Simulation summary

* WO3 in non-crystalline form, reaction W-O + HCl → W-Cl + H-O of one molecule with one W-O bond, at one 1.69 Å bond picked as typical, with the attacked W bonded to 5 O, and the leaving O to 1 W, in the product: r2SCAN+rVV10 (remark: a learned potential made the glass; its cells are open ones, with large voids; the attacked bond doesn't fully break) Bader charge of the attacked W 3.01 e, Bader charge of the leaving O -1.10 e, Bader charge of the molecule's Cl -0.55 e, Bader charge of the transferred H 0.68 e